## TlBiP<sub>2</sub>S<sub>6</sub> [P2<sub>1</sub>, #4]
DFT (r2SCAN) results
refractive indices for light polarised (at θ = 57° from z and φ = 180° from x): 2.523
refractive indices for light polarised (along b): 2.575
refractive indices for light polarised (at θ = 33° from z and φ = 0° from x): 2.597

## Mg<sub>4</sub>B<sub>6</sub>O<sub>12</sub>S [I-43m, #217]
DFT (r2SCAN) results
isochoric specific heat at 298 K: 0.820 J/(g K)

## MoAl<sub>5</sub> [P6<sub>3</sub>22, #182], conduction electrons
r2SCAN + SOC results
remark: The undoped crystal's own electrons and holes change the coefficient by 10 μV/K or more up to 10²¹ per cm³ at 300 K, up to 10²¹ at 600 K and up to 10²¹ at 900 K, and the second set's often at heavier doping and lower temperature too. Those values hang on the overlap, and on giving electrons and holes the same relaxation time. HSE06 gives these bands no gap
Seebeck coefficient at 600 K (doping 1e+18 per cm³): -1 μV/K
Seebeck coefficient at 600 K (doping 1e+19 per cm³): -1 μV/K
Seebeck coefficient at 600 K (doping 1e+20 per cm³): -1 μV/K
Seebeck coefficient at 600 K (doping 1e+21 per cm³): 0 μV/K

## Y<sub>3</sub>Al<sub>3</sub>Cr<sub>2</sub>O<sub>12</sub> [Ia-3d, #230]
r2SCAN+U results
rms displacement along one axis at 298 K (Y): 0.061 Å
rms displacement along one axis at 298 K (Al): 0.058 Å
rms displacement along one axis at 298 K (Cr): 0.054 Å
rms displacement along one axis at 298 K (O): 0.068 Å

## 2H-WTe2 [P63/mmc], at 600 K
r2SCAN+rVV10 results
median free path (heat carriers): 58 nm
median speed (heat carriers): 2.1 km/s
median lifetime (heat carriers): 23 ps

## HfSnO<sub>4</sub> [I-4m2, #119]
DFT (r2SCAN) results
highest phonon frequency: 797 cm-1
highest longitudinal phonon frequency at gamma: 763 cm-1
mean phonon frequency: 368 cm-1
Debye temperature of the mean phonon frequency: 705 K
widest phonon gap: 56 cm-1
zero point energy: 68.4 meV/atom

## NiAsF [P2<sub>1</sub>, #4]
r2SCAN and PBEsol+U results
strongest infrared line: 426 cm-1
strongest infrared line's intensity: 317 km/mol
total infrared intensity: 762 km/mol
highest polar longitudinal frequency: 484 cm-1

## Hg2CdZnS4 [I-42m]
DFT (r2SCAN) results
largest Pockels coefficient: 11.1 pm/V
largest n3r: 215 pm/V
largest n3r over the permittivity along the field: 13.6 pm/V

## CaMnF<sub>6</sub> [R-3, #148]
r2SCAN+U results
rms displacement at 298 K (Ca, c): 0.113 Å
rms displacement at 298 K (Ca, perpendicular to c): 0.133 Å
rms displacement at 298 K (Mn, c): 0.096 Å
rms displacement at 298 K (Mn, perpendicular to c): 0.117 Å
rms displacement at 298 K (F, c): 0.152 Å
rms displacement at 298 K (F, perpendicular to c): 0.158 Å

## KZn4P3 [R-3m, no. 166]
r2SCAN + SOC results
remark: The undoped crystal's own electrons and holes change the coefficient by 10 μV/K or more up to 10¹⁸ per cm³ at 600 K and up to 10¹⁹ at 900 K, and the second set's often at heavier doping and lower temperature too. Those values, of which some even have their sign reversed, hang on the gap, and on giving electrons and holes the same relaxation time. r2SCAN usually makes a gap too narrow. HSE06 gives these bands a gap of 1.17 eV
undoped Seebeck coefficient (600 K): -238 μV/K
undoped Seebeck coefficient (900 K): -187 μV/K

## La<sub>3</sub>Y<sub>13</sub>O<sub>24</sub> [C2, #5]
DFT (r2SCAN) results
remark: signs depend on the cell's orientation
ions' part of the Pockels coefficient (r32): -0.40 pm/V
ions' part of the Pockels coefficient (r61): 0.23 pm/V
ions' part of the Pockels coefficient (r12): 0.22 pm/V
ions' part of the Pockels coefficient (r43): -0.15 pm/V
ions' part of the Pockels coefficient (r22): -0.13 pm/V
ions' part of the Pockels coefficient (r41): 0.01 pm/V

## Ti<sub>3</sub>Ni<sub>4</sub>Bi<sub>2</sub>Sb<sub>2</sub> [I-42m, #121], evaluated at temperature T = 300 K
DFT (r2SCAN) results
frequency below which heat is carried (50%): 45 cm-1
frequency below which heat is carried (90%): 101 cm-1